At the PBEsol level, the (101) surface plane of CoCr2B2 (space group P4/mbm, tetragonal) (film 7.8 angstroms in thickness) (remark: doubtful) shows a surface energy of 4.0 J/m2. At the HISS level, Ti2Cu2Al11Ga (space group P1) (close pair) shows a density of states within about 0.4 eV of the Fermi level of 0.226 states/eV per atom. According to r2SCAN, Se substituting for Te (next to 2 Cd and 2 Mg) in Mg3CdTe4 (space group P-4m2) (1 in 16) has a lattice constant a of 4.573 Å, a lattice constant c of 12.88 Å, a mean distance from the doped site to its 4 nearest neighbours of 2.656 Å and a change in volume per atom of -1.390 %. According to r2SCAN+D3(BJ), P substituting for S (site 1 of 7) in Hf2Zr2S7Se (space group P3m1) (1 in 28) has a substitution energy of 3.0 eV.